When W2Mo3 [I4/mmm] is calculated with HSE06 hybrid DFT, the formation energy is 0.0 eV/atom. We ran PBEsol+DMFT on CsCl-type ruthenium monosilicide (-2.4% uniaxial strain along [111]) and found that its largest lasting moment of a d shell in the paramagnet is 0.000 μB, its largest instantaneous moment of a d shell is 1.396 μB and its mass enhancement of the quasiparticles is 1.057. We ran PET-OMat-S (machine-learned potential) on TiVB4 [Immm] (remark: without LO-TO splitting) and found that its highest zone-center phonon frequency is 903 cm-1. When In3Al2PSb4 [R3m] (+2% biaxial strain in the (0001) plane) is calculated with optB88-vdW, the energy relative to the unstrained cell is 7.365 meV/atom and the mean in-plane stress, positive in tension is 1.766 GPa. When GaBNSb [Cm] is calculated with optB88-vdW, the calculated band gap is 0.0 eV. We ran r2SCAN meta-GGA on AgIr2Sn2 [P-3m1] and found that its phonon-limited resistivity at 300 K is 14 μΩ cm. When CsRbLi4F6 [Cmmm] is calculated with HSE06 hybrid DFT, the calculated smallest direct gap is 9.161 eV. We ran r2SCAN meta-GGA on BaAs2 [P21/m] (on the lattice of CaAs2) and found that its lowest optical phonon at the zone centre (negative if imaginary) is 83.51 cm⁻¹.